When hafnium–silicon divacancy in orthorhombic HfSi2 in Cmcm, #63 is calculated with r2SCAN (remark: not checked against measurements), the pairing energy (Si vacancy and Hf vacancy, > 0 is attractive) is -0.36 eV.

We ran HSE06-D3(BJ)//r2SCAN+rVV10 on the reaction MoCl5 → MoCl4* + Cl* at a full inhibitor layer of acetylacetone (enol) (bound by Hacac + OH* → C5H7O2* + H2O; 3.0 per nm²), less one molecule per cell, on hydroxylated monoclinic ZrO2(-111), with 4.5 bridging OH per nm² (1.33 nm² cell) (remark: not checked against measurements; the reference layer relaxed to a lower form) and found that its energy change of reaction from isolated reactants to adsorbed products is -2.53 eV.

When CH2C(O)CHCHC(CC)CC on the (10-11) surface of ruthenium is calculated with optB88-vdW//rev-vdW-DF2 (remark: the same calculation in rev-vdW-DF2 missed its lab check), the formation energy referenced to gas-phase CH4, H2O and H2 is 9.29 eV.

We ran RPBE//r2SCAN+rVV10 on the reaction Ge (adatom) + Si (top layer) → Ge (top layer) + Si (adatom) (an adatom's exchange into the top layer) on clean Si0.5Ge0.5(001)-(2×1) surface of a layer commensurate with the silicon lattice (−2.0% in-plane strain) (2.36 nm² cell) (remark: not checked against measurements; one random arrangement of the alloy) and found that its reaction energy (negative = exothermic) is 0.35 eV.

When 1/2 Ta2I10(s) → TaI5(g) (molecular crystal, space group P-1, 1 formula unit per primitive cell, hypothetical packing copied from the Nb analogue) is calculated with rev-vdW-DF2 (remark: this method missed its lab check on differences between like compounds; probably too high, as the crystal has no thermal expansion or disorder; the crystal's vibrations may need more k-points), the entropy change from crystal to vapour at 298 K and a pressure of 1 bar is 200 J/(mol K).

We ran r2SCAN with semicore states on an O atom (bonded to 2 In and 2 Zn at 1.90 to 2.35 Å) in amorphous InGaZnO4 (defect-free, quenched sample 8) (remark: such values missed their lab check; a learned potential made the glass) and found that its nuclear quadrupole coupling constant C_Q of ¹⁷O is 3.01 MHz.

We ran CCSD(T)//ωB97X-D3(BJ) on the gas-phase dissociative ionization e⁻ + SnMe2F → SnMe2 + F⁺ + 2 e⁻ (remark: not checked against measurements) and found that its thermodynamic energy threshold E_thr at 0 K is 21.34 eV.

We ran transition-state theory on RPBE with r2SCAN+rVV10's prefactor on an isolated Cu adatom at an Zn-alloyed close-packed step edge on Cu(100) (Zn in alternate edge sites) (remark: the same calculation in r2SCAN+rVV10 missed its lab check on barriers; the added element's arrangement is assumed; the prefactor is assumed, and may be tenfold off) and found that its kex,down per path (T = 25 °C) is 7.2e+06 s⁻¹, its kex,down per path (T = 100 °C) is 1e+08 s⁻¹, its kex,down per path (T = 250 °C) is 2e+09 s⁻¹ and its kex,down per path (T = 400 °C) is 1.1e+10 s⁻¹.

When hexagonal SiC in P6_3mc, #186 (4H polytype, in tension along [2-1-10], other stresses relaxed) is calculated with r2SCAN, the volumetric strain at a tensile strain of 15% is 10.0 %, the volumetric strain at a tensile strain of 17.5% is 11.5 %, the volumetric strain at a tensile strain of 20% is 12.9 %, the volumetric strain at a tensile strain of 22.5% is 14.2 %, the volumetric strain at a tensile strain of 25% is 15.4 % and the volumetric strain at a tensile strain of 27.5% is 16.2 %.

We ran ωB97M-V//ωB97X-D3(BJ) on gaseous Fe(CO)2 (name: dicarbonyliron) and found that its Fe 3d contribution to the hole orbital after ionisation without geometry relaxation is 59 %, its Fe 4s contribution to the hole orbital after ionisation without geometry relaxation is 40 % and its rms radius of the orbital vacated by ionization without geometry relaxation is 1.4 Å.

When P impurity at the Σ9 (114)[1-10] symmetric tilt grain boundary in face-centered cubic Ir (one solute atom per 1.25 nm²) is calculated with RPBE (remark: the same calculation in r2SCAN missed its lab check), the segregation energy at the preferred site with respect to the substitutional position in bulk Ir (negative = exothermic) is -2.04 eV.

We ran rev-vdW-DF2 on the band of the Si-O stretch of OH bonded to Hf and Si (mixed with the motion of the slab's own bonds; one mode per cell) at the reacting site after the step Hf-O-H* + HfCl4 → Hf-O-HfCl3* + HCl (earlier: HfCl4 binds at O-H and loses Cl as HCl, then H2O replaces the grafted group's Cl with OH, releasing HCl (three times)) on SiO2(101) (α-cristobalite, 4.9 single silanols/nm²) (1.6 nm² cell) (remark: the product may have lower forms) and found that its average length of the stretching bonds is 1.700 Å.